DFT results

Within PBEsol+SOC, ZnAl4As4Se (R3m) is found to have a CBM effective mass of 0.34 m₀.